{"compound": "NaP2SbS6", "space_group": "P21", "system": "substitutional As impurity at the S site (site 5 of 6), sublattice concentration 1/24", "method": "GGA-PBEsol", "cell spin magnetic moment [Bohr magnetons]": 1, "maximum local spin moment [Bohr magnetons]": 0.268}
{"compound": "Na2ThAs2", "space_group": "P-3m1", "system": "neutral Th vacancy, 45-atom cell", "method": "GGA-PBEsol", "remark": "doubtful: the cell isn't fully relaxed", "cell spin magnetic moment [Bohr magnetons]": 0.000, "maximum local spin moment [Bohr magnetons]": 0.000}
{"compound": "SrGe2O5", "space_group": "C2/c", "system": "Ga substituting for Ge (6-fold site), 1 in 8", "method": "r²SCAN", "cell spin magnetic moment [Bohr magnetons]": 1, "maximum local spin moment [Bohr magnetons]": 0.290}
{"compound": "Ti2Ru3Sb2", "space_group": "R3m", "system": "neutral Ti antisite on the Ru site (site 2 of 3), 28 atoms/cell", "method": "r²SCAN", "remark": "doubtful: the moment doesn't fit the electron count, so bands are partly filled on this k-mesh", "cell spin magnetic moment [Bohr magnetons]": 3.441, "maximum local spin moment [Bohr magnetons]": 1.201}